[optB88-vdW//rev-vdW-DF2] SiH3CH3* → SiH2CH3* + H* on Ni/Si-terminated NiSi(111) with 1.9 (EtCp) per nm² already adsorbed, A = 1.54 nm² (remark: the same calculation in rev-vdW-DF2 missed its lab check on clean surfaces' barriers; no saddle was found on the path; it binds differently on the clean surface; the clean surface's cell may differ in width): energy of the proposed path's top less that on the clean surface, both relative to the gas = -0.18 eV
[optB88-vdW//rev-vdW-DF2] reaction Cu(hfac)(vtms)* → Cu(hfac)* + vtms* on Al-terminated θ-CuAl2(001) precovered with 5.5 C2H5 per nm², 1.83 nm² cell, hfac: hexafluoroacetylacetonate, vtms: vinyltrimethylsilane, SiC5H12 (remark: the same calculation in rev-vdW-DF2 missed its lab check on clean surfaces' barriers; the surface itself rearranges; no saddle was found on the path; it binds differently on the clean surface; the clean surface's value is doubtful): energy of the proposed path's top less that on the clean surface, both relative to the gas = 2.69 eV